r²SCAN run on Y3Rh7Ge4 (space group C2/m) finished: bulk elastic modulus = 161 GPa
r²SCAN run on ThB6 (space group Pm-3m) finished: bulk elastic modulus = 204 GPa
r²SCAN run on YGe5 (space group Cmcm) finished: bulk elastic modulus = 74 GPa
r²SCAN run on Hf2ZrIrN (space group Cmcm) finished: bulk elastic modulus = 194 GPa
r²SCAN run on LuZrRu2 (space group Fm-3m) finished: bulk elastic modulus = 168 GPa
r²SCAN run on KGd2CuS4 (space group Cmcm) finished: bulk elastic modulus = 56 GPa
r²SCAN run on Cr2AlB2 MAB phase finished: bulk elastic modulus = 206 GPa
r²SCAN run on BaLa2PdO5 (space group P4/mbm) finished: bulk elastic modulus = 123 GPa
r²SCAN run on ordered In0.2Al0.8Sb (space group Imm2) finished: bulk elastic modulus = 53 GPa
r²SCAN run on Cu3AsS4 (space group P-43m) finished: bulk elastic modulus = 81 GPa
r²SCAN run on CdAl4Sb4Te (space group R3m) finished: bulk elastic modulus = 52 GPa
r2SCAN+rVV10 run on Ca6Bi3O2 (space group I4/mmm) finished: bulk elastic modulus = 50 GPa
r²SCAN run on Er2UCo2 (space group C2/m) finished: bulk elastic modulus = 89 GPa
r²SCAN run on TcPt8 (space group I4/mmm) finished: bulk elastic modulus = 270 GPa
r2SCAN+rVV10 run on BaSnP (space group P4/nmm) finished: bulk elastic modulus = 40 GPa
PBEsol run on Ti5N2 (space group C2/c) finished: bulk elastic modulus = 184 GPa
r²SCAN run on PbCu2SiS4 (space group P3221) finished: bulk elastic modulus = 60 GPa
r2SCAN+rVV10 run on Cs4KLiGa2F12 (space group R-3m) finished: bulk elastic modulus = 40 GPa
r2SCAN+rVV10 run on La4Sb3 (space group I-43d) finished: bulk elastic modulus = 60 GPa
r2SCAN+rVV10 run on Y3MgIn2 (space group P-3m1) finished: bulk elastic modulus = 60 GPa
r²SCAN run on Sr3Ag2 (space group P4/mbm) finished: bulk elastic modulus = 25 GPa
r2SCAN+U run on Li3V5O10 (space group P1) finished: bulk elastic modulus = 98 GPa
r2SCAN+rVV10 run on RbHoCdSe3 (space group Cmcm) finished: bulk elastic modulus = 28 GPa
LDA run on hexagonal perovskite Ba5Ta4O15 finished: bulk elastic modulus = 140 GPa
r²SCAN run on Ti6Re5Ir (space group Immm) finished: bulk elastic modulus = 245 GPa
r²SCAN run on MgZrN2 (space group R-3m) finished: bulk elastic modulus = 190 GPa
r²SCAN run on CeNiB4 (space group I4/mmm) finished: bulk elastic modulus = 198 GPa
r²SCAN run on Dy2Pt9Ge3 (space group C2/c) finished: bulk elastic modulus = 186 GPa
r²SCAN run on TaS3 (space group C2/m) finished: bulk elastic modulus = 28 GPa
PBEsol run on Bi3Se2S2 (space group C2/m) finished: bulk elastic modulus = 38 GPa
r²SCAN run on LiMg6GaO8 (space group Fm-3m) finished: bulk elastic modulus = 162 GPa
LDA run on Ca2Pt2Ga (space group C2/c) finished: bulk elastic modulus = 91 GPa